At the r2SCAN+U+rVV10 level, CoCuBi2O6 (space group P21/m) shows an average volume per atom of 12.9 Å^3/atom.
According to hybrid DFT (HSE06), Ti2Sc2O7 (space group C2/m) has an average volume per atom of 13.0 Å^3/atom.
According to r2SCAN+rVV10, Al2CuSbO6 (space group P-1) (no spin) has an average volume per atom of 10.2 Å^3/atom.
At the DFT (r2SCAN) level, Zn3N2 (space group Pmma) (no spin) shows an average volume per atom of 11.6 Å^3/atom.
At the DFT (r2SCAN) level, MoCrSc2N4 (space group C2) shows an average volume per atom of 10.4 Å^3/atom.
At the DFT (r2SCAN) level, InAgF4 (space group R-3m) shows an average volume per atom of 13.6 Å^3/atom.
At the r2SCAN+rVV10 level, MoHf2O7 (space group P-1) shows an average volume per atom of 12.2 Å^3/atom.
According to DFT (r2SCAN), SnTlPm2Li3 (space group R3m) has an average volume per atom of 22.6 Å^3/atom.
According to DFT (r2SCAN), Mn7VC (space group P4/mmm) has an average volume per atom of 13.2 Å^3/atom.
At the DFT (r2SCAN) level, Ta2NdRbO6 (space group P1) shows an average volume per atom of 16.9 Å^3/atom.
According to DFT (r2SCAN), Y3B4 (space group Immm) (no spin) has an average volume per atom of 16.1 Å^3/atom.
According to DFT (r2SCAN), Ru3Sr5 (space group P321) has an average volume per atom of 44.5 Å^3/atom.
According to DFT (r2SCAN), NbSc3Ag6SmKO12 (space group P312) has an average volume per atom of 15.0 Å^3/atom.
According to r2SCAN+rVV10, CuSnP (space group P-3m1) has an average volume per atom of 18.5 Å^3/atom.
At the DFT (r2SCAN) level, FeHfSrBaPN2H (space group P4/nmm) shows an average volume per atom of 17.4 Å^3/atom.
At the r2SCAN+rVV10 level, CdAlSbSe (space group Pmn21) shows an average volume per atom of 28.5 Å^3/atom.